| crystal | space group | system | functional | remark | surface energy σ [J m-2] |
|---|---|---|---|---|---|
| zinc-blende Ge0.5Si0.5(311) surface | - | - | DFT (r2SCAN) | may be polar | 1.53 |
| SrCuTeF | P4/nmm | (101) surface | r²SCAN+rVV10 | - | 0.64 |
| Sr2Cu2In(001) surface | Immm | - | DFT (r2SCAN) | - | 0.66 |
| C6O2N4F6 | P21/c | (10-1) surface | r²SCAN+rVV10 | - | 0.12 |